Computed values

- amorphous InGaZnO4 (cooled at 3 K/ps), O atom (bonded to 1 In, 1 Ga and 2 Zn; 3.51 Å from the defect) at an O vacancy (charge 0; the missing O was bonded to 2 Ga and 2 Zn; nearest metals Ga at 1.5 Å, Zn at 1.8 Å, Zn at 1.9 Å, Ga at 2.4 Å and Zn at 3.5 Å): r2SCAN (remark: not checked against measurements; a learned potential made the glass; with the core hole its sign may differ) initial-state O 1s binding-energy shift (relative to its element's mean in the defect-free film) 0.08 eV, initial-state O 1s binding-energy shift (relative to the same atom without the defect) -0.20 eV